Calculated properties

TPSSh run on C8H6Te2 in P21/c finished: calculated Eg (direct) = 2.621 eV